| Formula | Method | Relative energy of the α-NaFeO2-type form [meV per atom] |
|---|---|---|
| chalcopyrite AlLiTe2 | r2SCAN+rVV10 | 110 |